Calculated properties

formula	symmetry	case	functional	remark	result
monoclinic Ge2C	P21	-	LAK	-	electronic density of states near the Fermi level (within about 0.4 eV) 0.057 states/eV per atom
CoSb2O3Br2	-	sheet	DFT (PBEsol)	-	E_vac − E_CBM 4.38 eV
tetragonal Y2Pd2Au	P4/mbm	(100) surface plane, 11.1 Å film	DFT-LDA	doubtful: it includes the strain energy of another functional's geometry	surface energy γ 1.52 J m-2
orthorhombic CsLi2Sb	Pmmn	(100) surface plane, 4.8 Å film	HSE06 hybrid DFT	-	calculated VBM–CBM gap 1.42 eV